Simulation summary

r²SCAN predicts that ZnPtAs2 (R3m, rhombohedral) has a DOS near E_F (about ±0.2 eV) of 0.500 states/eV per atom and a mean magnitude of the group velocity on the Fermi surface of 5.895 10⁵ m/s. RPBE gives Ti3PdSi4 (Pmmm) (at 16 GPa) a DOS near E_F (about ±0.2 eV) of 0.590 states/eV per atom.